L10 FePt (P4/mmm, No. 123) / PBE / softest optical mode frequency at q = 0 (negative if unstable): 156.7 cm^-1
AlMoN2 (R-3m) / PET-OMAD-S (machine-learned potential) / softest optical mode frequency at q = 0 (negative if unstable): 255.6 cm^-1
Ga5AlAs6 (C222) / PBE / softest optical mode frequency at q = 0 (negative if unstable): 71.71 cm^-1
MgHgSeTe (P3m1, No. 156) / PET-MAD-S 1.6 (machine-learned potential) / softest optical mode frequency at q = 0 (negative if unstable): 26.01 cm^-1